Simulation summary

Zr<sub>2</sub>CSi (P6<sub>3</sub>/mmc) | mBEEF | mean atomic volume: 16.0 Å3/atom
MgAl<sub>2</sub>O<sub>4</sub> (R3m) | DFT-PBEsol | heat of formation: -2.99 eV/atom [experiment: MgAl2O4 (spinel, Fd-3m): formation enthalpy = -549.5 kcal/mol (298.15 K, activity-corrected Al-Mg melt equilibrium)]
ZrVAg (P4/nmm) | AM05 | heat of formation: -0.02 eV/atom
ordered Mg<sub>0.75</sub>Zn<sub>0.25</sub>Te (P-43m), +3% isotropic strain within the (111) plane | HISS | calculated E<sub>g</sub> (direct): 2.765 eV
NaLaHfSnO<sub>6</sub> (R3) | DFT-r2SCAN | average electron effective mass: 0.82 m_e
YFeOSe<sub>2</sub> (C2/m) | DFT-HSE06 (remark: doubtful: the cell isn't fully relaxed) | heat of formation: -1.78 eV/atom
CaScS<sub>2</sub> (P6<sub>3</sub>/mmc), in the CaYS<sub>2</sub> lattice | DFT-PBEsol | density of states within about 0.2 eV of the Fermi energy: 0.478 states/eV per atom
Sr<sub>2</sub>RuAgSi<sub>2</sub> (P-4m2) | DFT-PBEsol | density of states within about 0.2 eV of the Fermi energy: 0.527 states/eV per atom | Hill-averaged shear modulus G<sub>H</sub>: 24.95 GPa | Young's modulus E in the Hill approximation: 57.68 GPa | C<sub>11</sub>: 90.93 GPa | C<sub>12</sub>: 22.64 GPa | C<sub>13</sub>: 21.71 GPa
Ga<sub>2</sub>Te<sub>3</sub> (C2/m) | DFT-r2SCAN | calculated energy gap: 0.40 eV [experiment: Ga2Te3 (sphalerite type, F-43m): band gap = 1.1 eV]
TiCr<sub>5</sub> (C2/m) | DFT-r2SCAN | lowest optical-branch frequency at the BZ center (negative for an imaginary mode): 211.4 cm^-1
Pt<sub>2</sub>Zn<sub>2</sub>Sn (P-3m1) | DFT-r2SCAN | mean atomic volume: 17.7 Å3/atom
ZrMo<sub>3</sub>CN<sub>3</sub> (P3m1) | SevenNet-l3i5 (machine-learned potential) | heat of formation: -0.55 eV/atom
RbKPdBr3Cl (Pm) | DFT-r2SCAN (remark: doubtful) | harmonic average of the effective mass of holes over crystal directions: 3.415 m_e
Au3SnBi2 (I4/mmm) | optB88-vdW | density of states within about 0.2 eV of the Fermi energy: 0.487 states/eV per atom
Zr<sub>2</sub>Pt<sub>2</sub>S<sub>2</sub>Te<sub>5</sub>Se (Cm) | rVV10 | mean atomic volume: 26.1 Å3/atom
SnMoS<sub>2</sub>Te<sub>2</sub> (P-6m2) | rVV10 | mean atomic volume: 24.7 Å3/atom